compound  system  functional  remark  result
cubic yttria  complex of Hf incorporated on the Y sublattice and the O vacancy, charge -1, on the Y site with 6 O at 2.25 to 2.33 Å, atom: O with 3 Y at 2.25 to 2.28 Å and 1 Hf at 2.39 Å, 2.4 Å from the defect  r²SCAN  the vacancy's electrons may be shared out unevenly  Bader charge of O (ground state) -1.48 e; change in the Bader charge of O (from the perfect crystal) -0.01 e
monoclinic hafnia  complex of S incorporated on the O sublattice and Sc incorporated on the Hf sublattice, charge 0, spin 1/2, on the O site with 3 Hf at a mean 2.08 Å, about C1 symmetry, nucleus: Sc with 6 O at 2.06 to 2.39 Å and 1 S at 2.41 Å, part of the defect, 2.41 Å from the atom with the most spin  r2SCAN on HSE06 geometries  this charge is never the stable one  net spin on the atom (in its Voronoi cell) 0.018 electrons